Computed values

At the r²SCAN+rVV10 level, hexagonal Cm2Cu2I [P-6m2] shows an electrons per atom (filled shells, I 5p) of 5.2 and a band centre from the Fermi level (filled shells, I 5p) of -5.03 eV.

At the r²SCAN level, rhombohedral Sn2AsS [R-3m] shows an electrons per atom (filled shells, Sn 5s) of 1.7, a band centre from the Fermi level (filled shells, Sn 5s) of -6.20 eV, an electrons per atom (filled shells, Sn 5p) of 1.9, an electrons per atom (filled shells, As 4s) of 1.6, a band centre from the Fermi level (filled shells, As 4s) of -10.82 eV and an electrons per atom (filled shells, As 4p) of 3.7.

According to r²SCAN, orthorhombic AuSb2As [Pmm2] has an electrons per atom (filled shells, Au 5d) of 9.6, a band centre from the Fermi level (filled shells, Au 5d) of -4.76 eV, an electrons per atom (filled shells, Sb 5s) of 1.8, a band centre from the Fermi level (filled shells, Sb 5s) of -9.12 eV, an electrons per atom (filled shells, Sb 5p) of 3.2 and a band centre from the Fermi level (filled shells, Sb 5p) of -3.46 eV.

According to r²SCAN+rVV10, triclinic C7H7N5O3 [P-1] has an electrons per atom (filled shells, N 2p) of 3.6 and a band centre from the valence band top (filled shells, N 2p) of -5.37 eV.

According to r²SCAN, tetragonal AgNiMg2 [P4/mmm] has an electrons per atom (filled shells, Ni 3d) of 9.1, a band centre from the Fermi level (filled shells, Ni 3d) of -1.48 eV, an electrons per atom (filled shells, Ag 4d) of 9.9 and a band centre from the Fermi level (filled shells, Ag 4d) of -5.69 eV.

According to r²SCAN+rVV10, C10H16N4O9Pb [P-1] has an electrons per atom (filled shells, Pb 6p) of 0.9, a band centre from the valence band top (filled shells, Pb 6p) of -3.33 eV, an electrons per atom (filled shells, C 2p) of 2.4, a band centre from the valence band top (filled shells, C 2p) of -5.54 eV, an electrons per atom (filled shells, O 2p) of 4.9 and a band centre from the valence band top (filled shells, O 2p) of -3.68 eV.

According to r²SCAN, cubic Al2Ca6NF [Fm-3m] has an electrons per atom (filled shells, Al 3p) of 3.5, a band centre from the Fermi level (filled shells, Al 3p) of -0.87 eV, an electrons per atom (filled shells, N 2p) of 4.9, a band centre from the Fermi level (filled shells, N 2p) of -2.67 eV, an electrons per atom (filled shells, F 2p) of 5.8 and a band centre from the Fermi level (filled shells, F 2p) of -8.11 eV.

According to r²SCAN, alpha-eucryptite (LiAlSiO4) [R3] has an electrons per atom (filled shells, Al 3p) of 0.7, a band centre from the valence band top (filled shells, Al 3p) of -3.48 eV, an electrons per atom (filled shells, Si 3p) of 0.9, a band centre from the valence band top (filled shells, Si 3p) of -3.96 eV, an electrons per atom (filled shells, O 2p) of 5.2 and a band centre from the valence band top (filled shells, O 2p) of -2.31 eV.

According to r²SCAN, Na6GaF12 [R-3] has an electrons per atom (filled shells, Ga 4s) of 0.4, a band centre from the valence band top (filled shells, Ga 4s) of -4.29 eV, an electrons per atom (filled shells, Ga 4p) of 0.6, a band centre from the valence band top (filled shells, Ga 4p) of -2.42 eV, an electrons per atom (filled shells, F 2p) of 5.6 and a band centre from the valence band top (filled shells, F 2p) of -1.36 eV.

At the r²SCAN level, orthorhombic GaNi2Zr2 [Immm] shows an electrons per atom (filled shells, Zr 4d) of 3.1, a band centre from the Fermi level (filled shells, Zr 4d) of -2.12 eV, an electrons per atom (filled shells, Ni 3d) of 8.8, a band centre from the Fermi level (filled shells, Ni 3d) of -2.41 eV, an electrons per atom (filled shells, Ga 4s) of 1.2 and a band centre from the Fermi level (filled shells, Ga 4s) of -7.25 eV.

According to r²SCAN, Y3CuSiS7 [P63] has an electrons per atom (filled shells, Y 4d) of 1.8, an electrons per atom (filled shells, Cu 3d) of 9.7, a band centre from the valence band top (filled shells, Cu 3d) of -1.78 eV, an electrons per atom (filled shells, Si 3p) of 2.2, an electrons per atom (filled shells, S 3p) of 4.7 and a band centre from the valence band top (filled shells, S 3p) of -2.79 eV.

According to r²SCAN+rVV10, orthorhombic AuY6Te2 [Pnma] has an electrons per atom (filled shells, Y 4d) of 2.1, a band centre from the Fermi level (filled shells, Y 4d) of -1.74 eV, an electrons per atom (filled shells, Au 5d) of 9.5, a band centre from the Fermi level (filled shells, Au 5d) of -5.16 eV, an electrons per atom (filled shells, Te 5s) of 1.6 and a band centre from the Fermi level (filled shells, Te 5s) of -12.53 eV.

At the r²SCAN level, Gd4NCl5 [C2/m] shows an electrons per atom (filled shells, Cl 3p) of 5.3 and a band centre from the valence band top (filled shells, Cl 3p) of -6.12 eV.

At the r²SCAN level, Mn2Au5 [C2/m] shows an electrons per atom (filled shells, Mn 3d) of 5.5, a band centre from the Fermi level (filled shells, Mn 3d) of -3.54 eV, an electrons per atom (filled shells, Au 5d) of 9.7 and a band centre from the Fermi level (filled shells, Au 5d) of -4.79 eV.

According to r²SCAN, tetragonal RhYSbO [P4/nmm] has an electrons per atom (filled shells, Sb 5p) of 3.4, a band centre from the Fermi level (filled shells, Sb 5p) of -4.07 eV, an electrons per atom (filled shells, O 2p) of 4.9 and a band centre from the Fermi level (filled shells, O 2p) of -5.24 eV.

At the r²SCAN level, Sc4IrBi2 [I4/mcm] shows an electrons per atom (filled shells, Sc 3d) of 1.8, a band centre from the Fermi level (filled shells, Sc 3d) of -1.82 eV, an electrons per atom (filled shells, Ir 5d) of 8.0, a band centre from the Fermi level (filled shells, Ir 5d) of -3.11 eV, an electrons per atom (filled shells, Bi 6s) of 1.7 and a band centre from the Fermi level (filled shells, Bi 6s) of -10.70 eV.